| Crystal | Functional | Result |
|---|---|---|
| gas-phase formation of WCl5I and HCl from WCl6 and HI by protonolysis | ωB97X-D3(BJ) | W-I distance (new bond in the first product) 2.61 Å; W-I Mayer bond order (new bond in the first product) 1.24; Hirshfeld charge on the W in the first product 0.53 e; H-Cl distance (new bond in the second product) 1.28 Å; H-Cl Mayer bond order (new bond in the second product) 0.99 |
| gas-phase protolysis WH2Cp2 + HI → WHCp2I + H2 | ωB97X-D3(BJ) | W-I distance (new bond in the first product) 2.77 Å; W-I Mayer bond order (new bond in the first product) 0.82; Hirshfeld charge on the W in the first product 0.23 e; H-H distance (new bond in the second product) 0.76 Å; H-H Mayer bond order (new bond in the second product) 1.00 |
| gas-phase formation of WF5I and HF from WF6 and HI by protonolysis | ωB97X-D3(BJ) | W-I distance (new bond in the first product) 2.60 Å; W-I Mayer bond order (new bond in the first product) 1.25; Hirshfeld charge on the W in the first product 0.85 e; H-F distance (new bond in the second product) 0.93 Å; H-F Mayer bond order (new bond in the second product) 0.97 |